HSE06-D3(BJ) on r2SCAN+rVV10 geometries gives a bilayer of boron phosphide on MoSSe (Se-Mo-S from the bottom) midway between AbA Bc and AbA Ca stacking (stacking listed bottom to top, anions in uppercase, layers strained to a common in-plane lattice constant) (remark: not checked against measurements; sensitive to the layer spacing, which this method didn't relax) a ΔE w.r.t. AbA Bc stacking of 32.96 meV per unit cell.